crystal & space group & system & method & remark & result \\
\hline
gas-phase insertion reaction of SiCl$_2$ with NbI$_5$ giving Nb(SiCl$_2$I)I$_4$ & - & - & PW6B95-D3(BJ)//ωB97X-D3(BJ) & the same calculation in ωB97M-V missed its lab check on transition metals' reaction enthalpies; the bond is only partly broken in the product & reaction enthalpy at 298 K -152.9 kJ/mol \\
pair of neutral Ga and Ba atoms in vacuum & - & lowest electronic state found, relative to the separate atoms & scalar-relativistic LDA & not checked against measurements & interaction energy (0.3 Å apart) 10143.0 eV; interaction energy (0.35 Å apart) 6857.2 eV; interaction energy (0.4 Å apart) 4779.9 eV; interaction energy (0.45 Å apart) 3353.2 eV; interaction energy (0.5 Å apart) 2418.8 eV; interaction energy (0.6 Å apart) 1355.8 eV \\
a-In–Ga–Zn–O with cation ratio In:Ga:Zn = 4:1:1 & - & O atom (bonded to 3 In and 1 Ga; 3.32 Å from the defect) at interstitial H (charge -1; as H on metal; nearest metals In at 1.9 Å, Zn at 2.0 Å, In at 2.0 Å, Ga at 3.2 Å and In at 3.5 Å) & LAK on r2SCAN geometries & such values missed their lab check; a learned potential made the glass; usually not the lowest form at this charge & quadrupole coupling C_Q of ¹⁷O 2.09 MHz \\
the gas-phase dissociative ionization e⁻ + ZrCp2Cl2 → ZrCpCl2 + Cp⁺ + 2 e⁻ & - & - & PBE0-D3(BJ)//ωB97X-D3(BJ) & not checked against measurements & thermochemical threshold energy at 0 K 11.91 eV \\
one added water molecule (whole or as two hydroxyls) in amorphous In-Ga oxide (In:Ga = 2:1) & - & at a site beside a void where it rests at charge 0 as a whole molecule, with O bonded to In at 2.39 Å & DD-PBE0 & a learned potential made the glass; not checked against measurements, and a related check on crystals missed; one site in one model & energy as two hydroxyls less that as the whole molecule 0.02 eV \\
an extra Mo atom in amorphous W2N & - & relaxed from the largest voids, mean over sites & RPBE on r2SCAN geometries & not checked against measurements; a learned potential made the glass; the glass settled further at some sites & solution energy (against bulk Mo) 0.66 eV \\
gas-phase reaction CH3NH2 → CH3 + NH2 & - & - & RPBE//PBE0-D3(BJ) & - & reaction enthalpy at 298 K 323.7 kJ/mol \\
monoclinic Zr$_2$Ni$_7$ & C2/m, #12 & r2SCAN structure, axes a < c < b & HSE06 & - & mean Fermi velocity 4.22 ×10⁵ m/s \\
N_W in free-standing monolayer WSi$_2$N$_4$ & - & - & r2SCAN+rVV10 & not checked against measurements & formation energy when neutral (from N2 gas and bcc W) 10.00 eV \\
amorphous In$_2$O$_3$ (a-In$_2$O$_3$) & - & O atom (bonded to 4 In; 2.89 Å from the defect) at an O vacancy holding one H (charge +1; as H on metal; the missing O was bonded to 3 In; nearest metals In at 1.6 Å, In at 2.2 Å, In at 2.4 Å, In at 3.1 Å and In at 3.8 Å) & HSE06 on r2SCAN geometries & such values missed their lab check; a learned potential made the glass; includes a lasting rearrangement of the glass & quadrupole coupling C_Q of ¹⁷O -2.07 MHz \\
N on O's site in amorphous In-Ga-Zn oxide (In:Ga:Zn = 3:2:1) & - & at an O site originally bonded to Ga at 1.98 Å, Ga at 2.11 Å, In at 2.12 Å, In at 2.19 Å & HSE06 (relaxed in HSE06) & a learned potential made the glass; not checked against measurements, and a related check on crystals missed; the RPA puts such levels lower in energy; one site in one model & transition level below conduction band (+1/-1) 1.11 eV \\
*CH$_3$ → *CH$_2$ + *H on theta-CuAl$_2$(001) (Al-terminated) & - & - & rev-vdW-DF2 & this method missed its lab check & activation barrier from the adsorbed reactant 1.47 eV \\